Computed values

| compound | symmetry | system | functional | remark | result |
|---|---|---|---|---|---|
| Ti3Ge2 | P4/mbm, tetragonal | Ge_Ti⁰ center (4-fold site), 30-atom host supercell | r2SCAN | - | density of states within about 0.4 eV of the Fermi level 0.663 states/eV per atom |
| damiaoite (PtIn2) | - | Sn_Pt center, Sn doping level: 25% | SG4 | - | density of states within about 0.4 eV of the Fermi level 0.318 states/eV per atom |
| UO2 | Fm-3m | - | PBEsol | doubtful | density of states within about 0.4 eV of the Fermi level 1.484 states/eV per atom; spin polarisation near the Fermi level 86.43 % |
| Co4PdSe8 | I-4m2, tetragonal | - | optB86b-vdW | - | density of states within about 0.4 eV of the Fermi level 0.580 states/eV per atom |